Simulation summary

According to r2SCAN-D4//ωB97X-D3(BJ), the gas-phase ion-pair formation e⁻ + TeO2F2 → TeO2F⁺ (rearranged) + F⁻ + e⁻ (remark: not checked against measurements) has a 0 K thermochemical threshold energy of 10.10 eV.

According to PBE0-D3(BJ)/SMD//B3LYP-D4 with no outer waters, the aqueous equilibrium [RuF2(OH)2(H2O)2] + HF ⇌ [RuF3(OH)(H2O)2] + H2O (remark: not checked against measurements, and ωB97M-V/SMD's mean absolute error on binding constants is 8.1 log units) has a log10 equilibrium constant (25 °C) of 2.9.

According to rev-vdW-DF2, MoI* on Si-terminated Mo5Si3(110) (remark: this method missed its lab check) has an E_form (ref. Mo(s), HI(g), H2(g)) of -0.97 eV.

According to HSE06-D3(BJ)//r2SCAN+rVV10, the reaction [C5H7O2]* + Ru(EtCp)2 → EtCp* + [C5H7O2]Ru(EtCp)* (Ru(EtCp)2 = bis(ethylcyclopentadienyl)ruthenium) at a full inhibitor layer of acetylacetone (enol) (bound by Hacac + OH* → C5H7O2* + H2O; 2.8 per nm²) on Cu2O(100) with 5.6×10¹⁴ cm⁻² bridging OH (copper native oxide model) (1.43 nm² cell) (remark: not checked against measurements; from a constrained structure, not a true saddle; the constraint may raise the top) has a transition-state energy relative to the separated reactants of 3.23 eV and an activation barrier from the adsorbed state of 3.92 eV.

At the HSE06 on r2SCAN geometries level, an O atom (bonded to 3 Ga and 1 Zn; 2.86 Å from the defect) at an O vacancy (charge 0; the missing O was bonded to 2 In and 1 Ga; nearest metals In at 1.7 Å, In at 1.8 Å, Ga at 2.2 Å, Ga at 2.9 Å and In at 3.4 Å) in low-density a-InGaZnO4 (ρ = 5.24 g/cm³) (remark: such values missed their lab check; a learned potential made the glass) shows a nuclear quadrupole coupling constant C_Q of ¹⁷O of -2.71 MHz.

At the transition-state theory on CCSD(T)//PBE0-D3(BJ) level, the gas-phase reaction SrEt2 → SrHEt + C2H4 (remark: not checked against measurements; the saddle lies below the separated products) shows a log10 of the HPL rate constant k∞ in s⁻¹ at 200 °C of 3.9, a log10 of the HPL rate constant k∞ in s⁻¹ at 300 °C of 5.5 and a log10 of the HPL rate constant k∞ in s⁻¹ at 400 °C of 6.7.

At the transition-state theory with Eckart tunneling on ωB97M-V//ωB97X-D3(BJ) level, the gas-phase oxidative addition RhCp(CO) + H2O → RhHCp(OH)(CO) (remark: this method missed its lab check on rates; may be far slower at low pressure) shows a high-pressure-limit log₁₀(reaction efficiency per collision) at 100 °C of -7.6, a high-pressure-limit log₁₀(reaction efficiency per collision) at 200 °C of -7.0, a high-pressure-limit log₁₀(reaction efficiency per collision) at 300 °C of -6.6 and a high-pressure-limit log₁₀(reaction efficiency per collision) at 400 °C of -6.3.

At the harmonic transition-state theory on optB88-vdW//rev-vdW-DF2 level, the bond-breaking step RuO4* → RuO3* + O* on hydrogen-precovered ruthenium (0001), 7.9 H nm⁻² (1.02 nm² cell) (remark: the same calculation in rev-vdW-DF2 missed its lab check on clean surfaces' barriers; an adsorbed state may be short-lived; it may split as it lands; no saddle, as the path falls straight to the products; may be too fast, as any rise to the separated fragments isn't counted) shows a base-10 logarithm of the forward reaction rate constant in s⁻¹ at 200 °C of 13.0, a base-10 logarithm of the forward reaction rate constant in s⁻¹ at 300 °C of 13.1 and a base-10 logarithm of the forward reaction rate constant in s⁻¹ at 400 °C of 13.1.

At the transition-state theory on rev-vdW-DF2//r2SCAN+rVV10 level, the reaction O-H* + SiH3Cl → O-SiH2Cl* + H2 on amorphous Al2O3 with 7.2 OH per 100 Å² of surface (1.11 nm² cell, gas at 10 Pa) (remark: this method missed its lab check on sticking probabilities; a higher saddle may lie on the way; includes a surface proton's move; one patch of a glass that a learned potential made; other bonds change too; the slab has a lower form; with estimated vibrations) shows a log10 of the forward rate constant from the adsorbed state (s⁻¹) at 250 °C of 3.7.

According to r2SCAN+rVV10, polar orthorhombic (Pca2_1) HfO2, V on 12.5% of cation sites, compensating cation vacancies on 3.12% of cation sites (stress-free, one quasi-random Hf27V4O64 cell, uniform polarization reversal through the tetragonal structure) (remark: not checked against measurements; the tetragonal structure is distorted) has a transition-state energy for polarization switching, relative to the initial polar state of 92.6 meV per formula unit, an end-point energy difference of the switching path (final minus initial) at fixed dopant arrangement of 49.1 meV per formula unit and a c-axis spontaneous polarization, half the polarization change on switching of 40.0 μC/cm².

At the optB88-vdW//rev-vdW-DF2 level, Ti(N(CH3)2)(NH3)/TiN(100) (N/Ti-terminated) (remark: the same calculation in rev-vdW-DF2 missed its lab check) shows a formation energy ΔEf with respect to solid titanium and gaseous CH4, NH3 and H2 of 0.74 eV.

At the r2SCAN+rVV10 level, the band of the bend of NH bonded to two Si (2 modes per cell) at the reacting site before the step N-H* + SiH2I2 → N-SiH2I* + HI on β-Si3N4(0001) surface terminated with 6.0 NH2 and 6.0 NH per nm² (1.5 nm² cell) (remark: such values missed their lab check in r2SCAN+rVV10) shows an intensity-weighted average harmonic wavenumber of 1210 cm-1 and a harmonic frequency of the deuterated isotopologue (D replacing H) of 1015 cm-1.

According to PW6B95-D3(BJ)//ωB97X-D3(BJ), the product complex of the gas-phase protolysis Rh(EtCp)(CO)2 + HI → RhI(CO)2 + EtCpH (singlet; EtCpH: 1-ethylcyclopentadiene) (remark: not checked against measurements) has a 298 K enthalpy referenced to the isolated reactants of -49.8 kJ/mol.

According to LAK, orthorhombic TaNiP in #62 (r2SCAN structure, axes b < a < c) has an areal ballistic conductance for transport normal to the (111) plane of 0.178 ×10¹⁵ S/m².

According to r2SCAN+rVV10//PBE0-D3(BJ), the gas-phase reaction CH3Cl → CH3 + Cl has a ΔH_298K of reaction of 335.9 kJ/mol.

At the LAK on r2SCAN geometries level, an O atom (bonded to 2 In and 1 Zn at 1.92 to 2.11 Å) in amorphous In-Ga-Zn oxide (In:Ga:Zn = 2:1:1) (defect-free, quenched sample 4) (remark: such values missed their lab check; a learned potential made the glass) shows a nuclear quadrupole coupling constant C_Q of ¹⁷O of 3.77 MHz.

At the r2SCAN+rVV10 level, a free-standing (001) film of 6 cation layers cut from β (C2/m) Ga2O3 (indexed on a 12.2 × 3.0 × 5.8 Å cell, at -2% biaxial strain, bare) (remark: the same calculation in HSE06 missed its lab check; the k-mesh can miss a band edge) shows an ionization energy from the bulk VBM averaged over both surfaces of 8.37 eV.

At the r2SCAN level, LuNi2Al3 in P6/mmm (r2SCAN structure) shows an average Fermi velocity of 5.89 ×10⁵ m/s.

According to LDA, polar orthorhombic (Pca21) ZrO2 with Mn on 9.38% of the cation sites and compensating vacancies on 4.69% of the O sites (stress-free, one quasi-random Zr29Mn3O61 cell) (remark: not checked against measurements; a more distorted form of the stress-free polar phase is lower) has an a-axis lattice constant of 5.157 angstrom, a lattice constant b of 5.036 angstrom and a lattice constant c of 5.039 angstrom.

At the r2SCAN+rVV10 level, the etch step *AlF + *N + HF(g) + H2O(g) → *AlF-F + *N-H + H2O(g) (HF splitting its H-F bond over AlF and N, with H2O as the proton's relay) on AlN(0001), with three F for every four top Al atoms (at a site with one N that starts bonded to Al at 1.91, Al at 1.93, Al at 1.94 and Al at 1.95 Å, 1.00 nm² cell) (remark: one edge is a state of the slab's back; other bonds change too; the polar slab has an unscreened field; the saddle covers only a later part of the step) shows a calculated electronic band gap of the thin slab in the transition structure, with surface states included of 3.39 eV.

At the HSE06 level, C on Si's site next to C on Si's site in alpha-quartz SiO2 in P3221 (charge +1, spin 1/2, about C1 symmetry, nucleus: C with 3 O at 1.20 to 1.34 Å, part of the defect, 2.62 Å from the atom with the most spin) shows a ¹³C hyperfine A-tensor eigenvalue closest to zero of -1.01 MHz, an intermediate-magnitude principal value of the ¹³C hyperfine tensor of -1.09 MHz, a ¹³C hyperfine principal value Azz (largest in magnitude) of 1.71 MHz and a core polarisation term of the ¹³C isotropic HFCC of 0.02 MHz.

At the r2SCAN level, Hf0.5Zr0.5O2:Ca (Pca2₁, 3.12% cation-site substitution, 1.56% of O sites vacant for charge balance) ((001) film at +2% biaxial strain, one quasi-random Zr16Hf15CaO63 cell, single domain, axis 1 the long one and 3 along the polarization as counted from fluorite) (remark: not checked against measurements) shows an effective thin-film piezoelectric coefficient d33,f (substrate-clamped, along the surface normal) of -5.65 pm/V.

According to r2SCAN, an O atom (bonded to 2 In and 2 Ga; 2.59 Å from the defect) at interstitial H (charge -1; as a hydroxyl; nearest metals Ga at 2.3 Å, Ga at 2.6 Å, Ga at 2.7 Å, In at 2.8 Å and Ga at 3.1 Å) in amorphous oxide of In and Ga in the atomic ratio 1:2 (remark: not checked against measurements; a learned potential made the glass; metals trap two of the electrons, and in HSE06 such forms are almost never as stable as charge +1; includes a lasting rearrangement of the glass; without the cell's charged background, about 0.2 eV higher per unit of positive charge; with the core hole its sign may differ) has an initial-state O 1s core-level shift (CLS) from the mean O binding energy in the defect-free film of -0.04 eV and a ΔEB(O 1s, initial state) with respect to the same site in the defect-free cell of -0.27 eV.

At the optB88-vdW//rev-vdW-DF2 level, the elementary step CH3C(O)CHCHCHCH* + * → CH2C(O)CHCHCHCH* + H* on Rh(111) (remark: not checked against measurements) shows a ΔE of reaction with adsorbates at infinite separation of -0.20 eV.